Calculated properties

When B in an interstitial position in vanadium monocarbide in Fm-3m, No. 225 (lowest-energy site, B coordinated by 4 C and 4 V) is calculated with r2SCAN (remark: run without spin, though r2SCAN would give the crystal moments), the closest B-C contact is 1.69 Å, the closest B-V contact is 2.08 Å and the distance between the B atom and the closest C site of the perfect lattice is 1.80 Å.